Simulation summary

With r2SCAN on HSE06 geometries, we obtain for an arsenic dopant on a hafnium site in monoclinic HfO2 (charge -2, spin 1/2, about C1 symmetry, nucleus: O with 1 As at 1.86 Å and 2 Hf at 2.02 to 2.16 Å, 1.86 Å from the atom with the most spin) (remark: this charge is never the stable one; in a test radical the isotropic part was over 25% off the all-electron value) an isotropic ¹⁷O hyperfine coupling a of -16.7 MHz and an axial ¹⁷O hyperfine coupling b (A∥ = a + 2b) of -8.56 MHz.

With rev-vdW-DF2, we obtain for the elementary step HN(CH3)2* + * → CH3NHCH2* + H* on Mo(110) a C-H distance in the transition state (breaking bond) of 1.51 Å, a magnitude of the transition state's imaginary frequency (rigid slab) of 1048 cm-1, a net Bader charge on the adsorbate in the transition state of -0.33 e and a zero-point correction to the forward barrier of -0.17 eV.

With HSE06-D3(BJ)//r2SCAN+rVV10, we obtain for the etch step (*CH2)2(*O)SiF + HCl(g) → (*CH2)(*O)SiClF + *CH3 (HCl breaking the Si-C back bond; CH2 in place of two of the site's O neighbours) on hydroxylated (101) surface of α-cristobalite SiO2 with 4.9 single silanol groups nm⁻² (in-plane supercell area: 1.63 nm2) (remark: r2SCAN+rVV10 missed its lab check on barriers) an activation barrier (from the adsorbed state) of 2.03 eV, a transition-state energy (relative to the separated reactants) of 1.53 eV and a reverse barrier of 1.52 eV.

With optB88-vdW//r2SCAN+rVV10, we obtain for HfCl4 adsorbed on a full inhibitor layer of butanethiol (bound by BuSH + OH* → C4H9S* + H2O; 5.2 per nm²) on amorphous InGaZnO4 with 6.9 OH per nm² (1.16 nm² cell) (remark: not checked against measurements; one patch of a glass that a learned potential made; the slab has a lower form) a molecular adsorption energy (negative if bound) of -0.51 eV.

With PBE0-D3(BJ)/SMD//B3LYP-D4 with 12 explicit outer waters, we obtain for the aqueous half-reaction [Co(C2H4NO2)(H2O)4]²⁺ + e⁻ ⇌ [Co(C2H4NO2)(H2O)4]⁺ (ligand, in any protonation state: glycinate) (remark: the method's mean absolute error on like measurements is 0.19 V) a standard reduction potential vs SHE of 1.39 V.

Calculations on a silver dopant on a scandium site in L12 Al3Sc with DFT (PBEsol) (remark: not checked against measurements) yield an isotropic principal value of the elastic dipole (positive if it expands the crystal) of 0.6 eV.

With transition-state theory on rev-vdW-DF2//r2SCAN+rVV10, we obtain for the reaction CoCp(CO)2 → Co(C5H5)(CO)* + CO* (CoCp(CO)2 = dicarbonyl(cyclopentadienyl)cobalt) at a full inhibitor layer of aniline (bound by aniline → C6H6N* + ½ H2; 1.9 per nm²) on bare Ru(0001) (1.57 nm² cell, gas at 10 Pa) (remark: not checked against measurements; its electronic state is in doubt; with estimated vibrations) a Arrhenius activation energy of the reaction from the adsorbed state (250 °C) of 0.49 eV, a log10 of the rate constant of the reaction from the adsorbed state in s⁻¹ (250 °C) of 8.4, a log10 of the reverse rate constant in s⁻¹ (250 °C) of 3.5 and a log10 of the forward rate per site in s⁻¹, ignoring the reverse reaction (250 °C) of 4.2.

Calculations on the reaction CO* → C* + O* on Mo/Si-terminated tetragonal MoSi2(110) with harmonic transition-state theory on r2SCAN+rVV10//rev-vdW-DF2 (remark: the same calculation in rev-vdW-DF2 missed its lab check on barriers; a much lower path may exist) yield a log10 of the forward rate constant in s⁻¹ (200 °C) of -5.9, a log10 of the forward rate constant in s⁻¹ (300 °C) of -2.8, a log10 of the forward rate constant in s⁻¹ (400 °C) of -0.7, a log10 of the backward rate constant in s⁻¹ (300 °C, per site at unit coverages) of -6.9 and a log10 of the reaction probability per collision from the gas (300 °C) of -0.8.

With r2SCAN+rVV10, we obtain for the reaction Si-F + HBr → Si-Br + HF of one molecule with one Si-F bond in fluorosilicate glass (SiOF) with 7% F (modelled as Si36F8O68) (at one 1.58 Å bond picked for a low product, with the attacked Si bonded to 1 F and 3 O, and the leaving F to 1 Si, in the product) (remark: the glass is a bond-switching model) a Bader charge of the attacked Si of 3.16 e and a Bader charge of the molecule's Br of -0.69 e.

With RPBE, we obtain for a 3-atom Mg cluster on Cu(111) (unreacted with the surface) (remark: the same calculation in r2SCAN+rVV10 missed its lab check; the program warned about an electronic state) an energy of the heaped or upright form less the flat-lying form of 2.05 eV.

With r2SCAN+rVV10, we obtain for pseudomorphic Au on Al(111) a biaxial misfit strain (positive if stretched) (against its own fcc (111)) of -2.7 %.

Calculations on the reaction APTES → SiC9H23NO3* (in which the surface's N-Si bond parts; APTES = (3-aminopropyl)triethoxysilane) on a-Si3N4 slab terminated by NH2 (4.3 nm⁻²) and NH (4.3 nm⁻²) (1.16 nm² periodic slab model) with HSE06-D3(BJ)//r2SCAN+rVV10 (remark: not checked against measurements; its edge-sharing tetrahedra may be unusually reactive; one patch of a glass that a learned potential made; other bonds change too; the slab has a lower form) yield a reaction energy (from the separated reactants to the adsorbed products, with the surface annealed) of -1.64 eV.

Calculations on an unsupported (101) nanosheet comprising 8 cationic layers of orthorhombic Pca21-Hf0.5Zr0.5O2 (polar axis: c, cation order: alternating Hf/Zr planes, cell: 1×2 (74 Å²), positive face: 1 F⁻ added per cell, negative face: 1 O replaced with F per cell) with r2SCAN on r2SCAN+rVV10 geometries (remark: not checked against measurements) yield an energy of the crystal that it was cut from relative to the bulk monoclinic (P21/c) phase of 54.6 meV per cation and a vacuum level at the polarization's positive face minus that at its negative face of -0.55 eV.

Calculations on O_i in a supercell of m-HfO2(001) between TiN(111) electrode slabs (m-HfO2, interface 1, distance to outer electrode plane 7.2 Å, defect density 6.3×10¹³/cm²) with r2SCAN meta-GGA (remark: one site in one model; the defect moves or rebonds away from this site; includes a wider rearrangement of the stack; only one void was searched; not checked against measurements) yield a formation energy at the electrode's Fermi level (against O2 molecules) of -4.93 eV.

Calculations on Ta(NH3)Cl3* → Ta(HCl)(NH2)Cl2* on the N-terminated ε-TaN(10-11) surface with optB88-vdW//rev-vdW-DF2 (remark: the same calculation in rev-vdW-DF2 missed its lab check) yield an activation barrier from the adsorbed reactant of 2.25 eV.

Calculations on a substitutional nitrogen dopant in diamond cubic Si (Fd-3m) (q = -1, N relaxed off-site, no electron–phonon scattering, defect density 1e20 cm⁻³) with r2SCAN + T-matrix and Boltzmann transport (remark: this method missed its lab check on dopants that give free carriers) yield a mean phonon-defect scattering rate from the force-constant change alone (1 THz) of 0.39 ns⁻¹, a mean phonon-defect scattering rate from the force-constant change alone (1.5 THz) of 2.6 ns⁻¹, a mean phonon-defect scattering rate from the force-constant change alone (2 THz) of 14 ns⁻¹, a mean phonon-defect scattering rate from the force-constant change alone (3 THz) of 220 ns⁻¹, a mean phonon-defect scattering rate from the force-constant change alone (4 THz) of 98 ns⁻¹ and a mean phonon-defect scattering rate from the force-constant change alone (6 THz) of 130 ns⁻¹.

With r2SCAN meta-GGA, we obtain for a stack of HfO2/SiO2 on Si0.5Ge0.5(001) strained to Si (interface 2, the first interface of SiO2 with HfO2) (remark: one small model of the interface; the alloy is an ordered stand-in; the same calculation in HSE06 missed its lab check) a valence band offset (VBM of amorphous SiO2 less that of amorphous HfO2) of -0.23 eV and a conduction band offset (CBM of amorphous HfO2 less that of amorphous SiO2) of -1.69 eV.

With r2SCAN+rVV10, we obtain for one silver atom on an unsupported 1H-MoS2 monolayer with two neighbouring sulfur vacancies on the upper side (as adsorbed, incident from above) a Bader charge of Ag of 0.12 e, a Hirshfeld moment of Ag of 0.04 μB, a net spin moment of 1 μB and a shortest Ag-Mo distance of 2.80 Å.

With r2SCAN+rVV10, we obtain for a coherent, periodic multilayer of rock-salt-type MgO and BeO with layers parallel to (111) (2 and 1 cation planes in turn, stress-free, space group Pc, pseudocubic axes a ≤ b ≤ c) (remark: this method missed its lab check; the rock-salt cell is probably only metastable; the rock-salt cell is far from its ideal form; functionals give different space groups) a soft-mode frequency along a of 421 cm-1, a soft-mode frequency along b of 421 cm-1, a soft-mode frequency along c of 323 cm-1, a soft-mode share of the ionic permittivity along a of 0.15, a soft-mode share of the ionic permittivity along b of 0.15 and a soft-mode share of the ionic permittivity along c of 0.13.

With harmonic transition-state theory on rev-vdW-DF2, we obtain for cleavage of hydrogen from surface-bound AlH3Cl, with AlH2Cl and H both staying adsorbed, on Al3Ta(110) terminated by aluminum (remark: this method missed its lab check on barriers) a log10 of the forward rate constant in s⁻¹ (200 °C) of 11.2, a log10 of the forward rate constant in s⁻¹ (300 °C) of 11.6, a log10 of the forward rate constant in s⁻¹ (400 °C) of 11.9 and a log10 of the backward rate constant in s⁻¹ (300 °C, per site at unit coverages) of 12.2.

Calculations on the gas-phase protolysis Ru(EtCp)(dmpd) + HCl → Ru(EtCp)Cl + Hdmpd (Hdmpd: 2,4-dimethyl-1,3-pentadiene, dmpd: 2,4-dimethylpentadienyl) with PW6B95-D3(BJ)//ωB97X-D3(BJ) (remark: the same calculation in ωB97M-V missed its lab check on transition metals' reaction enthalpies) yield a reaction enthalpy at 298 K of 101.6 kJ/mol.

Calculations on the gas-phase ion-pair formation e⁻ + Ru(PhEt)(C4H6) → Ru(PhEt)⁻ + 1,3-C4H6⁺ + e⁻ (PhEt: ethylbenzene, ligand: butadiene) with B2GP-PLYP-D3(BJ)//ωB97X-D3(BJ) (remark: not checked against measurements) yield a thermochemical threshold energy at 0 K of 12.28 eV.

Calculations on a free pair of neutral beryllium and thallium atoms (ΔE = E_pair − ΣE_atom, lowest electronic state identified) with scalar-relativistic CCSD(T) (remark: not checked against measurements; lacks spin-orbit coupling, which matters here) yield an interaction energy (0.7 Å apart) of 199.7 eV, an interaction energy (0.8 Å apart) of 123.2 eV, an interaction energy (0.9 Å apart) of 77.79 eV, an interaction energy (1 Å apart) of 50.45 eV, an interaction energy (1.1 Å apart) of 33.52 eV and an interaction energy (1.2 Å apart) of 22.66 eV.

With r2SCAN meta-GGA, we obtain for Sb on In's site in zinc-blende InP (F-43m) (neutral) a distance from Sb to P (the 4 nearest P) of 2.70 Å and a stretching force constant between Sb and P (the 4 nearest P) of 3.6 eV/Å².